Compound, Space group, Case, Method, Result
Pb2GeS3, P-3m1, +1.2% biaxial strain in the (0001) plane, AM05, theoretical band gap 0.0 eV
RuCo, Pm-3m, -, WC, formation energy 0.3 eV/atom